First-principles data

CsK2Zn3As3 [P-62m] was studied in HSEsol, where its total magnetic moment per atom equals 0.00 μB per atom.

Within DFT-r2SCAN, OsAsTe [P2₁/c, monoclinic] (spin-paired calculation) is found to have a calculated electronic band gap of 1.43 eV.

La2CoFeO6 [R-3] was studied in r²SCAN+rVV10, where its calculated electronic band gap equals 1.24 eV.

Within DFT-HSE06, NaBH₄ [P4₂/nmc, tetragonal] is found to have a calculated minimum vertical gap between the valence and conduction bands of 7.67 eV.